According to DFT-r2SCAN, HfGeSe4 in I41/a (+2.4% uniaxial strain parallel to [100]) has a density of states N(E) averaged over approximately E_F ± 0.4 eV of 0.249 states/eV per atom, a strain energy of 4.149 meV atom⁻¹ and an applied uniaxial stress (σ > 0 for tension) of 2.396 GPa.
According to PET-MAD-S 1.6 (machine-learned potential), V2Al in Cmcm (ε_biax = +1% in the (010) plane) (remark: without LO-TO splitting) has a maximum zone-center phonon frequency (no LO-TO splitting) of 391 1/cm.
According to DFT-r2SCAN, MgCu2Sn2 in C2/m has a volume of 20.1 A^3/atom.
At the DFT-PBEsol level, Hf3TaO in Pm-3m shows a VRH Poisson's ratio of 0.283, a longitudinal acoustic velocity (polycrystalline average) of 4.500 km/s, a v_t (polycrystal) of 2.477 km/s and a Debye temperature from elastic constants of 319.3 K.
According to DFT-HSE06, EuAg2GaGe in I4mm has a density of states N(E) averaged over approximately E_F ± 0.2 eV of 0.323 states/eV per atom, a spin polarization around the Fermi energy of -0.72 %, an arithmetic mean of the Voigt and Reuss shear moduli of 31.24 GPa, a VRH-averaged elastic modulus E of 80.28 GPa, a C11 of 114.9 GPa and a C12 of 12.76 GPa.
According to DFT-PBEsol, Y3SbTe2 in P-3m1 has a basal-plane resistivity scaling figure of merit (ρ_0λ) of 14.94 10⁻¹⁶ Ω m², a ρλ product along [001] of 16.12 10⁻¹⁶ Ω m², a VRH Poisson's ratio of 0.296, a longitudinal acoustic velocity (polycrystalline average) of 4.167 km/s, a v_t (polycrystal) of 2.245 km/s and a Debye temperature from elastic constants of 244.8 K.
At the DFT-r2SCAN level, BeHgZnS3 in P3m1 shows a volume of 19.7 A^3/atom.
According to DFT-HSE06, YNiB2 in Amm2 (external pressure of 4 GPa) has a lowest q = 0 optical phonon frequency ν_opt (minus sign if imaginary) of 148.9 1/cm.